DFT results

According to LDA, monoclinic ordered In₀.₂Al₀.₈P₀.₂As₀.₈ (space group Cm, monoclinic) (remark: doubtful: it includes the strain energy of another functional's geometry) has a formation energy per atom of -0.45 eV atom⁻¹.
According to PBEsol, a neutral Si vacancy (site 1 of 2) in NpSi3 (space group P4/mmm) (32-atom cell) has a mean outward relaxation of the nearest neighbours around the defect of -0.020 angstrom and a largest atomic shift in the host crystal of 0.049 angstrom.